{"compound": "Ti₂NbMoS₈", "space_group": "Pmm2", "system": "+2% uniaxial strain parallel to [100]", "method": "r2SCAN+rVV10", "longest S–neighbour distance in the first coordination sphere [angstrom]": 2.474, "mean strain normal to the load axis [%]": -0.461}
{"compound": "Na2FeO4", "space_group": "Cmcm", "method": "PBEsol", "magnetic moment [μB/atom]": 0.29}
{"compound": "MnZn", "space_group": "P4/mmm", "system": "keeping the MnAl lattice", "method": "HSE06", "N(E) within ~0.2 eV of EF [states/eV per atom]": 0.338, "spin polarization near the Fermi level [%]": -28.78, "stiffness matrix element C11 [GPa]": 142.1, "stiffness matrix element C12 [GPa]": 4.07, "stiffness matrix element C13 [GPa]": 82.77, "stiffness matrix element C33 [GPa]": 91.25}
{"compound": "Rb2HCl", "space_group": "P4/mmm", "method": "LDA", "formation energy from the elements [eV/atom]": -1.29}
{"compound": "Hf₃B₄", "space_group": "Immm", "system": "at p = 15 GPa", "method": "r2SCAN+SOC", "N(E) within ~0.2 eV of EF [states/eV per atom]": 0.333}
{"compound": "MgCd2Hg2Te5", "space_group": "I-4m2", "system": "+1% uniaxial strain along [001]", "method": "HSE06", "mean strain normal to the load axis [%]": -0.388}
{"compound": "Nb₂Fe₃Ni₄", "space_group": "C2/m", "method": "PBEsol", "N(E) within ~0.2 eV of EF [states/eV per atom]": 1.018, "spin polarization near the Fermi level [%]": -39.27, "maximum local spin moment [μB]": 1.991}
{"compound": "Pd₂Ge₃", "space_group": "P6₃/mmc", "method": "r2SCAN", "minimum optical phonon frequency ω_min at the Γ point (imaginary modes negative) [1/cm]": 29.17}